Calculated properties

DFT-PBEsol predicts that Al₄C₄Th (I4/m) has a calculated band-gap energy of 0.00 eV.
As measured, GaN (P63mc) has a band gap of 3.44 eV (2H, direct). HSEsol gives wurtzite GaN (P63mc) a calculated band-gap energy of 3.18 eV.
GFN1-xTB (tight binding) gives GeSi₇ (R3m) (ε_biax = -3% in the (0001) plane) a calculated band-gap energy of 0.17 eV.
Measurements on MgO3Ti (R-3) find a band gap of 3.7 eV (298 K). rev-vdW-DF2 predicts that MgO₃Ti (P4mm) has a calculated band-gap energy of 2.83 eV.
In the lab, Mg0.5Zn0.5O (alloy) shows a band gap of 4.5 eV (film). DFT-PBE predicts that MgO₂Zn (R3̄m) has a calculated band-gap energy of 2.24 eV.
PBE+D3(BJ) gives GaInSeTe (P6̄m2) (ε_biax = +0.5% in the (0001) plane) a calculated band-gap energy of 0.00 eV.
DFT-PBE predicts that BaO₆SrZr₂ (Imm2) (uniaxially strained by -1.2% along [001]) has a calculated band-gap energy of 3.49 eV.
DFT-r2SCAN gives Co₄HfSi₄Zr (C2/m) (ε_biax = -1% in the (010) plane) a calculated band-gap energy of 0.00 eV.